Simulation summary

HSE06+rVV10 on r²SCAN+rVV10 geometries predicts that one Cs atom on a free-standing octahedral (1T) HfSe2 monolayer missing one Se atom from its upper face (remark: the same calculation in r2SCAN+rVV10 missed its lab check; may not be converged) has a transition-state energy for penetration relative to the free atom of 2.98 eV and an energy relative to an adatom on the pristine sheet at the transition state for passing through of 5.78 eV.